Computed values

* 4-atom Fe cluster on the bare MgO(100) surface, most stable structure that is 3D or stands on the surface: r²SCAN+rVV10 smallest Fe-Fe separation within the cluster 2.28 Å, closest contact with a surface O atom 1.95 Å, cluster net charge from Bader analysis -0.16 e, Hirshfeld net spin population N↑ − N↓ of the cluster 13.6 μ_B, cluster–support adhesion energy, E_adh (gas-phase cluster fixed in the adsorbed geometry as reference, positive for binding) 2.68 eV
* Fe5 cluster adsorbed on monolayer MoTe₂, energetically best arrangement flat on the substrate: r²SCAN+rVV10 (remark: the flat form isn't level) smallest Fe-Fe separation within the cluster 2.33 Å, closest contact with a surface Te atom 2.56 Å, cluster net charge from Bader analysis 0.78 e, Hirshfeld net spin population N↑ − N↓ of the cluster 15.9 μ_B, cluster–support adhesion energy, E_adh (gas-phase cluster fixed in the adsorbed geometry as reference, positive for binding) 3.72 eV
* a 6-atom Fe cluster on monolayer MoSe2, lowest heaped or upright form: r²SCAN+rVV10 smallest Fe-Fe separation within the cluster 2.30 Å, closest contact with a surface Se atom 2.34 Å, cluster net charge from Bader analysis 1.09 e, Hirshfeld net spin population N↑ − N↓ of the cluster 18.2 μ_B, cluster–support adhesion energy, E_adh (gas-phase cluster fixed in the adsorbed geometry as reference, positive for binding) 2.74 eV
* 5-atom Fe cluster on bare β-Si₃N₄(0001), energetically best arrangement flat on the substrate: r²SCAN+rVV10 (remark: the surface is metastable, as it has a lower form) smallest Fe-Fe separation within the cluster 2.36 Å, closest contact with a surface N atom 1.90 Å, cluster net charge from Bader analysis 2.55 e, Hirshfeld net spin population N↑ − N↓ of the cluster 15.7 μ_B, cluster–support adhesion energy, E_adh (gas-phase cluster fixed in the adsorbed geometry as reference, positive for binding) 14.70 eV
* Fe_6/Si(100)-p(2×2), clean, asymmetric dimers, energetically best arrangement flat on the substrate: r²SCAN+rVV10 (remark: an atom lies within the surface; the lowest form lies wholly beneath the top layer; its magnetic state differs between methods; the flat form isn't level) smallest Fe-Fe separation within the cluster 2.57 Å, closest contact with a surface Si atom 2.29 Å, Hirshfeld net spin population N↑ − N↓ of the cluster 8.1 μ_B, cluster–support adhesion energy, E_adh (gas-phase cluster fixed in the adsorbed geometry as reference, positive for binding) 18.08 eV